First-principles data

BaMgZn in P4/nmm, keeping the BaMgAu lattice by hybrid DFT (HSE06) (remark: doubtful: the average over energy may be far from the value at the Fermi level itself, and can even change the other way) -> density of states within about 0.2 eV of the Fermi level 0.563 states/eV per atom
NdTeF in Cmme by hybrid DFT (HSE06) -> calculated band gap 0.7 eV
LaEuPo2 in P4/mmm, +2.25% shear strain between [001] and [100] by hybrid DFT (HSE06) -> calculated band gap 0.0 eV
ordered ZrTaSe0.75S0.25 in I4mm by r2SCAN+D3(BJ) -> density 9.644 g/cm³, mean distance to the nearest neighbour 2.697 Å, lattice constant a 4.966 Å, lattice constant c 18.96 Å, mean distance from the Zr site to its first shell of neighbours 2.987 Å
AlPO4 (aluminium phosphate) in Cmmm by DFT (r2SCAN) -> lowest optical phonon at the zone centre (negative if imaginary) 205.9 cm⁻¹, mean lattice thermal conductivity at 300 K 55.21 W/(m K), mean lattice thermal conductivity at 300 K with a single isotope of each element 55.37 W/(m K)
Sr3V2O6 in I4/mmm by DFT (r2SCAN) -> volume 14 Å³/atom
ZnGePAs in R3m by DFT (r2SCAN) -> lattice constant a 3.927 Å, lattice constant c 19.22 Å, density 4.734 g/cm³, mean distance to the nearest neighbour 2.342 Å
InYO2 in R-3m by r2SCAN-L -> volume 17 Å³/atom
Ba2CaSb2 in P-3m1, keeping the Ba2SrSb2 lattice by hybrid DFT (HSE06) -> calculated band gap 0.7 eV
HgZn2SSe2 in Imm2 by PBE0 -> calculated band gap 2.0 eV
BeZnO2 in I-42d by hybrid DFT (HSE06) -> calculated smallest direct gap 4.589 eV
LiLuTe2 in R-3m by B3PW91 -> calculated smallest direct gap 3.538 eV
Bi2O2Te (bismuth oxytelluride) in I4/mmm, +0.8% equibiaxial strain in (110) by DFT-PBEsol -> volume 20 Å³/atom
MgIn3 in I4/mmm, keeping the TiIn3 lattice by DFT (r2SCAN) (remark: without LO-TO splitting) -> top optical phonon 230 cm-1
tetragonal silicon disulfide by DFT-PBEsol (remark: doubtful: two programs disagree under PBEsol) -> lattice thermal conductivity along the c axis at 300 K 12.45 W/(m K)
AlTe (aluminum monotelluride) in Fm-3m, uniaxial strain ε = -1.5% along [001] by DFT (LDA) -> volume 23 Å³/atom
Na2SrGeI6 in R3, keeping the Na2SrSnI6 lattice by DFT (r2SCAN) -> lowest optical phonon at the zone centre (negative if imaginary) 35.18 cm⁻¹, mean electronic relative permittivity 4.011, long-wavelength refractive index (mean over directions) 2.003, birefringence (extraordinary less ordinary index) 0.021
C3BrN in P21/m by r2SCAN+rVV10+SOC (remark: doubtful: it relaxed to a cell whose proportions differ from the given one's by over 8%) -> volume 18 Å³/atom
VNbCN in P4/nmm by DFT-PBEsol -> lowest optical phonon at the zone centre (negative if imaginary) 123.9 cm⁻¹
Ti6FeRuRh4 in I4/mmm by SevenNet-l3i5 (machine-learned potential) (remark: doubtful: it relaxed to a cell whose proportions differ from the given one's by over 8%) -> transverse speed of sound in a polycrystal 1.904 km/s, elastic Debye temperature 262.8 K
CsScCdCl6 in P312 by PET-MAD-S 1.6 (machine-learned potential) -> lowest optical phonon at the zone centre (negative if imaginary) 48.45 cm⁻¹
ordered Ti0.5Zr1.5Ga in Fmm2 by DFT (r2SCAN) -> energy of formation -0.5 eV/atom
Mg2Sc2MoWO8 in C2/m, at 15 GPa by hybrid DFT (HSE06) (remark: not the ground state) -> longest distance from Mg to its first shell of neighbours 1.918 Å, change in volume -7.509 %
Cs2TeBr4I2 in I4/mmm by DFT (r2SCAN) -> volume 41 Å³/atom
SrMgO4 in C2 by r2SCAN+D3(BJ)-ATM -> hole mass (harmonic mean over directions) 1.831 m_e
Be8SeO7 in P3m1 by PET-OMAD-S (machine-learned potential) -> shear modulus (Hill average) 115.8 GPa, Young's modulus (Hill average) 285.6 GPa, highest zone-centre vibration of the computed cell 907.0 cm⁻¹, energy of mixing from BeO and BeSe in the P63mc structure 233.7 meV/atom, Poisson's ratio (Hill average) 0.233, longitudinal speed of sound in a polycrystal 9.873 km/s
Cd6SeS3Te2 in C2 by r2SCAN+D4 -> volume 29 Å³/atom
ordered In0.8Al0.2Sb0.2P0.8 in Imm2 by HSE03 -> hole mass (harmonic mean over directions) 0.194 m_e, energy of mixing from In4AlSb5 and In4AlP5 in the Imm2 structure 27.84 meV/atom
Ba2LaTaO6 in R-3, -1% equibiaxial strain in (0001) by r2SCAN+D3(BJ)-ATM -> energy relative to the unstrained cell 2.292 meV/atom, mean in-plane stress, positive in tension -2.264 GPa
Hf5Zr3O4 in Cm by N12 -> density of states within about 0.4 eV of the Fermi level 0.430 states/eV per atom, energy of mixing from Zr2O and Hf2O in the Pnnm structure 3.416 meV/atom
Ta2CuCS2 in P3m1 by DFT (LDA) (remark: doubtful: it includes the strain energy of another functional's geometry) -> energy of formation -0.8 eV/atom
WRu3 in Pm-3m by DFT (r2SCAN) -> volume 14 Å³/atom